At the HSE06 hybrid DFT level, Ca12RhCu11As12 (P-62m) shows a crystallographic density D_x of 4.98 g/cm3 and an E_hull (compound itself excluded from the hull) of 21 meV per atom.
According to r2SCAN+rVV10, CaBiN (Pccm, No. 49) has a crystallographic density D_x of 7.01 g/cm3, an E_hull (compound itself excluded from the hull) of 3 meV per atom, an atomisation energy per atom of 3.89 eV atom⁻¹ and a DOS at the Fermi level of 0.15 per eV per atom.
According to HSE06 hybrid DFT, InGa3Sb3As (P6_3mc, No. 186) has an enthalpy of formation of -0.2 eV atom⁻¹.
At the r2SCAN meta-GGA level, Cr2CuB2 (I-4m2, No. 119) shows a total magnetic moment per atom of 0.0 μB/atom.